Within r2SCAN+U, Mg2MnVO4 (P2/m) is found to have a shear modulus G of 107 GPa and an E-modulus of 265 GPa. Within r2SCAN+U+rVV10, Li7CdMn6S7Br7 (P3, trigonal) is found to have a bulk modulus of 39 GPa. α-ZrNBr was studied in HSE, where its calculated minimum direct energy gap equals 2.88 eV. Within HSEsol, perovskite BaZrS3 (Pnma) is found to have a mean atomic volume of 24 Å3/atom. Within GGA-PBEsol, a (210)-oriented FeCoB surface (Fmmm, orthorhombic) is found to have a specific surface energy of 3.3 J/m2. CuSeS3 (P1) was studied in r2SCAN+rVV10, where its mean atomic volume equals 23 Å3/atom. Within r²SCAN, CoP2 (Pbca, orthorhombic) is found to have a mean atomic volume of 13 Å3/atom. WCu (P-3) was studied in r²SCAN, where its E_f equals 0.1 eV/atom. Within r2SCAN+rVV10, CuHg3AlO5 (P-3m1, trigonal) is found to have a mean atomic volume of 14 Å3/atom. Ti3Pt (Pm-3n, cubic) was studied in r²SCAN (remark: the magnetic order is undecided), where its largest site-resolved magnetic moment equals 0.42 μB, its μ_0M equals 0.09 T, its absolute value of the spin polarization at E_F equals 3 % and its energetic preference for ferromagnetism over the lowest-lying alternative ordering equals -8 meV per magnetic atom. Within r²SCAN, Y2Ti3B2 (Cm) is found to have a net magnetic moment μ of 0.1 Bohr magnetons per atom. CuAuCrO5 (Cmme, orthorhombic) was studied in r2SCAN+U, where its mean atomic volume equals 14 Å3/atom.